Compound  Theory  Shortest Ir_ads–Ir_surf distance [Å]  r$_{max}$(C–C), adsorbate-internal bonds [Å]  Longest intra-adsorbate Ir-C bond length [Å]
Ir(EtCp) adsorbed on Ir(111)  rev-vdW-DF2  2.53  1.53  2.25